Calculated properties

crystal, symmetry, case, method, remark, result
PbHgSSe, P3m1, -, DFT-PBEsol, -, lowest Γ-point phonon frequency excluding acoustic modes (imaginary reported as negative) 34.75 1/cm
Al2NP, Pmn2_1, -, DFT-PBEsol, -, lowest Γ-point phonon frequency excluding acoustic modes (imaginary reported as negative) 81.47 1/cm; directionally averaged lattice thermal conductivity κL at room temperature 28.45 W m⁻¹ K⁻¹; Tr(κL)/3 at room temperature with zero isotopic mass variance 28.46 W m⁻¹ K⁻¹
InAl3Sb2As2, R3m, -, DFT-r2SCAN, -, lowest Γ-point phonon frequency excluding acoustic modes (imaginary reported as negative) 40.82 1/cm
FeAuF6, R-3, -0.8% biaxial strain in the (10-10) plane, DFT-PBEsol, -, lowest Γ-point phonon frequency excluding acoustic modes (imaginary reported as negative) 74.15 1/cm
La3Al2, Immm, on the lattice of La3In2, DFT-HSE06, -, lowest Γ-point phonon frequency excluding acoustic modes (imaginary reported as negative) -32.09 1/cm
CsKIn2O2, Cm, +1.2% shear strain between [001] and [010], PET-OMat-S (machine-learned potential), -, lowest Γ-point phonon frequency excluding acoustic modes (imaginary reported as negative) 48.88 1/cm
Ge3SeTe2, P3m1, -1.2% biaxial strain in the (0001) plane, DFT-HSE06, -, lowest Γ-point phonon frequency excluding acoustic modes (imaginary reported as negative) 52.44 1/cm
Nb3Pd, Pm-3n, -, DFT-PBEsol, -, lowest Γ-point phonon frequency excluding acoustic modes (imaginary reported as negative) 82.64 1/cm
Ba2Ag2SeTeF2, P4mm, "+3% biaxial strain in the (100) plane, other dimensions held", DFT-r2SCAN, -, lowest Γ-point phonon frequency excluding acoustic modes (imaginary reported as negative) 28.15 1/cm
ScIr2Ga, Fm-3m, -1% biaxial strain in the (110) plane, DFT-r2SCAN, -, lowest Γ-point phonon frequency excluding acoustic modes (imaginary reported as negative) 156.6 1/cm
In2GaN3, P-3m1, +0.75% uniaxial strain along [0001], DFT-r2SCAN, -, lowest Γ-point phonon frequency excluding acoustic modes (imaginary reported as negative) 80.22 1/cm
LaAu2Zn2, I4/mmm, +1.5% uniaxial strain along [001], MACE-MPA-0 (machine-learned potential), -, lowest Γ-point phonon frequency excluding acoustic modes (imaginary reported as negative) 51.63 1/cm
CrAg3Se4, P-43m, -, DFT-HSE06, doubtful: the cell isn't fully relaxed, lowest Γ-point phonon frequency excluding acoustic modes (imaginary reported as negative) 23.73 1/cm
Ru3Al, Fm-3m, -, DFT-PBEsol, -, lowest Γ-point phonon frequency excluding acoustic modes (imaginary reported as negative) 193.0 1/cm
MgLu2Zn, Fm-3m, -, DFT-PBEsol, -, lowest Γ-point phonon frequency excluding acoustic modes (imaginary reported as negative) 102.9 1/cm; electron-phonon interaction constant lambda 0.393; electron mean free path λ (300 K) 3.637 nm
NiPd2Zn, Fm-3m, -, DFT-HSE06, -, lowest Γ-point phonon frequency excluding acoustic modes (imaginary reported as negative) 169.2 1/cm